* HfZrNbN3 [Imm2]: PW91 DOS within ~0.2 eV of E_F 0.331 states/eV per atom
* NbWSe4 [P-6m2]: r²SCAN+rVV10 DOS within ~0.2 eV of E_F 0.463 states/eV per atom
* AuInSe2 [P3m1], on the lattice of AuInS2: DFT-PBEsol DOS within ~0.2 eV of E_F 0.192 states/eV per atom, mean Fermi speed 3.643 10⁵ m/s
* B2 TiRu [Pm-3m]: DFT-PBEsol DOS within ~0.2 eV of E_F 0.257 states/eV per atom, mean Fermi speed 7.338 10⁵ m/s, direction-averaged ω_p 5.007 eV, direction-averaged resistivity scaling figure of merit (ρ_0λ) 14.28 10⁻¹⁶ Ω m²
* simple cubic Bi: DFT-r2SCAN DOS within ~0.2 eV of E_F 0.550 states/eV per atom
* YB2 [P6/mmm], on the lattice of MgB2: DFT-PBE DOS within ~0.2 eV of E_F 0.409 states/eV per atom, mean Fermi speed 5.556 10⁵ m/s, direction-averaged ω_p 6.230 eV, bare in-plane plasma frequency ω_p,ab 6.437 eV, c-axis Drude plasma frequency 5.794 eV, direction-averaged resistivity scaling figure of merit (ρ_0λ) 7.703 10⁻¹⁶ Ω m²
* Tl2SbBi [P4/mmm], +2% uniaxial strain along [001]: DFT (LDA) DOS within ~0.2 eV of E_F 0.537 states/eV per atom, mean Fermi speed 6.552 10⁵ m/s, strain-induced change in total energy 1.336 meV atom⁻¹, applied uniaxial stress (σ > 0 for tension) 0.482 GPa
* ZrTiVN3 [P3m1, #156]: MS2 DOS within ~0.2 eV of E_F 0.497 states/eV per atom
* CaCoO3 [Pm-3m]: revPBE DOS within ~0.2 eV of E_F 0.656 states/eV per atom, spin polarization P close to the Fermi level -76.42 %, largest on-site spin moment 1.787 μ_B
* MoReS4 [P-6m2, #187], 0.5 GPa: r²SCAN+rVV10 DOS within ~0.2 eV of E_F 0.536 states/eV per atom
* ordered CrSe0.25Te0.75 [P4mm, #99]: PBE+D3(BJ) DOS within ~0.2 eV of E_F 0.753 states/eV per atom, spin polarization P close to the Fermi level 53.58 %, largest on-site spin moment 0.403 μ_B
* Ti2CN [Pmm2], -0.8% uniaxial strain along [010]: DFT-r2SCAN DOS within ~0.2 eV of E_F 0.639 states/eV per atom, mean Fermi speed 2.542 10⁵ m/s, strain-induced change in total energy 0.821 meV atom⁻¹, applied uniaxial stress (σ > 0 for tension) -3.439 GPa